Calculated properties

pristine Mo(110), surface Mo atom (bonded to 10 Mo, and to O of the adsorbate; level with the adsorbate-free surface's top heavy atom; one of 3 alike) beside intact adsorbed CF3COOH, coverage 0.89 per nm²
functional: r2SCAN on r2SCAN+rVV10 geometries
ground-state q_Bader(Mo): 0.23 e
QTAIM charge of Mo in the presence of the core hole, including the hole's charge: -0.20 e